According to BLYP, LaN2 (C2/c) has a density of states within about 0.2 eV of the Fermi level of 0.591 states/eV per atom.
According to r2SCAN+SOC, InAl₄P₅ (R3m) (lattice fixed to that of InGa₄P₅) has a computed band gap of 1.35 eV.